{"compound": "Ba2NbTiO6", "space_group": "P4/mmm", "system": "neutral oxygen-site vacancy (V_O) (next to 1 Nb and 1 Ti), calculated in a cell of 30 atoms", "method": "DFT (PBEsol)", "density of states within about 0.4 eV of the Fermi energy [states/eV per atom]": 0.308}
{"compound": "HfTiSe4", "space_group": "P-3m1", "method": "r2SCAN+D3(BJ)", "density of states within about 0.4 eV of the Fermi energy [states/eV per atom]": 0.179}
{"compound": "Ba2BiPbO6", "space_group": "C2/m", "method": "DFT-LDA", "density of states within about 0.4 eV of the Fermi energy [states/eV per atom]": 0.098, "energy of mixing ΔE_mix (reference states: BaBiO3 and BaPbO3, both in space group C2/m) [meV per atom]": -6.925}
{"compound": "Pt3Se4Te2", "space_group": "P3m1", "system": "hafnium atom occupying a platinum lattice site (Hf_Pt) (site 2 of 3), 1 in every 12 substituted", "method": "rev-vdW-DF2", "density of states within about 0.4 eV of the Fermi energy [states/eV per atom]": 0.297}
{"compound": "TaSnSeS3", "system": "two-dimensional crystal", "method": "WC", "density of states within about 0.4 eV of the Fermi energy [states/eV per atom]": 0.331, "E_mix (reference: TaSnS4 and TaSnSe4 sheets of the same type) [meV per atom]": -3.378}
{"compound": "Sn2Si3", "space_group": "R3m", "method": "AM05", "density of states within about 0.4 eV of the Fermi energy [states/eV per atom]": 0.050}
{"compound": "W3GeSi5", "space_group": "Cm", "system": "gallium atom occupying a silicon lattice site (Ga_Si) (site 1 of 5), 1 in every 15 substituted", "method": "DFT (PBE)", "density of states within about 0.4 eV of the Fermi energy [states/eV per atom]": 0.183}
{"compound": "SnSiGe2", "space_group": "Pmn2_1", "system": "neutral germanium self-interstitial (Ge_i), calculated in a cell of 32 atoms", "method": "DFT (PBEsol)", "density of states within about 0.4 eV of the Fermi energy [states/eV per atom]": 0.234}
{"compound": "Ni12Al2BiSb", "space_group": "Fmm2", "system": "Ga substituting for Al, 1 in 4", "method": "DFT (PBEsol)", "density of states within about 0.4 eV of the Fermi energy [states/eV per atom]": 0.813}
{"compound": "LiAg3", "space_group": "P6_3/mmc", "system": "copper atom occupying a lithium lattice site (Cu_Li), 16.7% Cu-doped", "method": "DFT (PBE)", "remark": "doubtful", "density of states within about 0.4 eV of the Fermi energy [states/eV per atom]": 0.255}
{"compound": "W4Mo3N7", "space_group": "P-6m2", "system": "Nb substituting for Mo (site 2 of 2), 16.7% Nb", "method": "r2SCAN meta-GGA", "density of states within about 0.4 eV of the Fermi energy [states/eV per atom]": 0.506}
{"compound": "TiMo2TaS8", "space_group": "Pmm2", "system": "chlorine atom occupying a sulfur lattice site (Cl_S) (next to 1 Mo and 2 Ti), 1 in every 32 substituted", "method": "r2SCAN+D3(BJ)-ATM", "density of states within about 0.4 eV of the Fermi energy [states/eV per atom]": 0.420}
{"compound": "Sr3TaNb2O9", "space_group": "P-3m1", "method": "DFT (PBEsol)", "density of states within about 0.4 eV of the Fermi energy [states/eV per atom]": 0.226, "energy of mixing ΔE_mix (reference states: SrTaO3 and SrNbO3, both in space group Pm-3m) [meV per atom]": -6.543}
{"compound": "Pt2S3Te", "space_group": "P3m1", "system": "neutral antisite sulfur on the tellurium sublattice (S_Te), calculated in a cell of 24 atoms", "method": "vdW-DF-C09", "density of states within about 0.4 eV of the Fermi energy [states/eV per atom]": 0.229}
{"compound": "Nb2AlC MAX phase", "space_group": "P63/mmc", "system": "neutral C vacancy, 32-atom cell", "method": "DFT (PBE)", "density of states within about 0.4 eV of the Fermi energy [states/eV per atom]": 0.439}
{"compound": "Cd2NF", "space_group": "R-3m", "system": "neutral cadmium-site vacancy (V_Cd), calculated in a cell of 28 atoms", "method": "DFT-LDA", "remark": "doubtful", "density of states within about 0.4 eV of the Fermi energy [states/eV per atom]": 0.243}